Formula, Space group, Theory, Result
Sr3Cu9Ga2, Immm, DFT (r2SCAN), interband ε2 (3 eV) 6.2; interband ε2 (5 eV) 4.4
Ta5Al, Cmmm, DFT (r2SCAN), interband ε2 (3 eV) 13; interband ε2 (5 eV) 14
Pd6AlBi, P4/mmm, DFT (r2SCAN), interband ε2 (3 eV) 13; interband ε2 (5 eV) 5.6
AuTe2Cl, Cmcm, r2SCAN+rVV10, interband ε2 (0.5 eV) 6.7; interband ε2 (0.75 eV) 8.0; interband ε2 (1 eV) 19; interband ε2 (1.25 eV) 19; interband ε2 (1.5 eV) 12; interband ε2 (2 eV) 17
Hg2GePo4, I-4, r2SCAN+rVV10, interband ε2 (0.5 eV) 4.0; interband ε2 (0.75 eV) 4.4; interband ε2 (1 eV) 7.7; interband ε2 (1.25 eV) 18; interband ε2 (1.5 eV) 19; interband ε2 (2 eV) 17
Sc4RhAu2Zn, R-3m, DFT (r2SCAN), interband ε2 (3 eV) 9.2; interband ε2 (5 eV) 8.4
Ni3VTe4, P-43m, DFT (r2SCAN), interband ε2 (0.5 eV) 27; interband ε2 (0.75 eV) 21; interband ε2 (1 eV) 21; interband ε2 (1.25 eV) 16; interband ε2 (1.5 eV) 15; interband ε2 (2 eV) 14
ordered TaW1.5Mo0.5, Cmmm, DFT (r2SCAN), interband ε2 (0.5 eV) 43; interband ε2 (0.75 eV) 33; interband ε2 (1 eV) 28; interband ε2 (1.25 eV) 30; interband ε2 (1.5 eV) 29; interband ε2 (2 eV) 20
Mg15In, P-6m2, DFT (r2SCAN), interband ε2 (3 eV) 2.5; interband ε2 (5 eV) 0.47
Pd8SbSe2, C2/m, DFT (r2SCAN), interband ε2 (3 eV) 11; interband ε2 (5 eV) 5.3
YNiAl4Ge2, R-3m, DFT (r2SCAN), interband ε2 (3 eV) 15; interband ε2 (5 eV) 11
Y4InSe3, Cmmm, r2SCAN+rVV10, interband ε2 (3 eV) 6.2; interband ε2 (5 eV) 6.3
La2Pd3Zn5, Ibam, DFT (r2SCAN), interband ε2 (0.5 eV) 122; interband ε2 (0.75 eV) 74; interband ε2 (1 eV) 44; interband ε2 (1.25 eV) 29; interband ε2 (1.5 eV) 20; interband ε2 (2 eV) 13
Eu2NH, R-3m, DFT (r2SCAN), interband ε2 (0.5 eV) 21; interband ε2 (0.75 eV) 13; interband ε2 (1 eV) 8.0; interband ε2 (1.25 eV) 7.8; interband ε2 (1.5 eV) 6.7; interband ε2 (2 eV) 1.8
ScZrFeNi, F-43m, DFT (r2SCAN), interband ε2 (3 eV) 14; interband ε2 (5 eV) 10
Sc2HfCu4Ge4, Immm, DFT (r2SCAN), interband ε2 (0.5 eV) 33; interband ε2 (0.75 eV) 27; interband ε2 (1 eV) 26; interband ε2 (1.25 eV) 21; interband ε2 (1.5 eV) 20; interband ε2 (2 eV) 20